Crystal & Space group & System & Method & Remark & Result \\
\hline
tetragonal zirconium niobium antimonide (ZrNbSb) & I4/mmm, tetragonal & neutral Zr antisite on the Nb site, 30-atom cell, from the pure elements & SevenNet-0 (machine-learned potential) & - & formation energy -0.43 eV \\
rhombohedral Sr-Pt compound SrPt$_{3}$ & R$\bar{3}$m, rhombohedral & - & GGA-PBEsol & - & D(E) averaged from about 0.4 eV below to about 0.4 eV above E$_{F}$ 0.578 states/eV per atom \\
orthorhombic ditantalum pentoxide & Cmmm, orthorhombic & Au on the Ta site, 1 in 8 & BLYP & doubtful: it includes the strain energy of another functional's geometry & energy of substitution 13.03 eV \\
ordered HfS$_{0.5}$Se$_{1.5}$ & - & neutral Se-site vacancy (site 2 of 3) in a sheet, 36-atom cell & HSE & - & electron affinity χ 4.62 eV \\